DFT results

* the reaction CH2C(O)CHCC* → CCCHCO* + CH2* on Ru(10-11): rev-vdW-DF2 (remark: this method missed its lab check) activation energy from the adsorbed reactant 0.98 eV